DFT results

Task: estimate the LAK on r2SCAN geometries result for a Ga atom (bonded to 4 O; 3.70 Å from the defect) at interstitial H (charge +1; as a hydroxyl; nearest metals Zn at 2.4 Å, Zn at 2.4 Å, Zn at 2.4 Å, Ga at 2.4 Å and In at 2.7 Å) in amorphous InGaZnO4 of low density (5.53 g/cm³) (remark: such values missed their lab check; a learned potential made the glass).
Answer: nuclear quadrupole coupling constant C_Q of ⁷¹Ga 24.6 MHz